DFT results

1. amorphous WO3 with 4.1 OH per nm² (a model of tungsten's native oxide), MoCl5 adsorbed on a full inhibitor layer of 3-hexyne (bound by hexyne + H* → C6H11*; 2.7 per nm²), less one molecule per cell,, 1.46 nm² cell: r²SCAN+rVV10 (remark: one patch of a glass that a learned potential made) d_min(Mo_molecule–O_surface) 2.35 Å, precursor Mo height above the top non-hydrogen atom of the undisturbed layer -2.0 Å, net Bader charge of the adsorbed molecule -0.10 e